DFT results

- a-InGaZnO (In:Ga:Zn = 3:1:2), Zn atom (bonded to 4 O; 2.37 Å from the defect) at an O vacancy holding two H (charge +2; as one H on metal and a hydroxyl; the missing O was bonded to 1 In, 1 Ga and 2 Zn; nearest metals Zn at 1.7 Å, Ga at 2.0 Å, Zn at 2.1 Å, In at 3.0 Å and Ga at 3.4 Å): r²SCAN (remark: such values missed their lab check; a learned potential made the glass; includes a lasting rearrangement of the glass) nuclear quadrupole coupling constant C_Q of ⁶⁷Zn -22.2 MHz, quadrupolar asymmetry parameter η_Q 0.56
- sapphire (aluminum oxide), F_O defect, +1 charge state, 1 × 10²⁰ defects per cm³, at 300 K within the relaxation time approximation, excluding scattering by free carriers: r2SCAN + T-matrix and Boltzmann transport (remark: this method missed its lab check on dopants that give free carriers; the defect's scattering is probably a little low) frequency below which phonons carry 50% of the heat 4.7 THz, cutoff phonon mean free path for 50% accumulation of κ_lat 57 nm